Computed values

Compound	Space group	Functional	Electronic contribution to the relative permittivity at the HSE06 level
Na2O2	Immm	HSE06, on the structure from r²SCAN+rVV10	2.19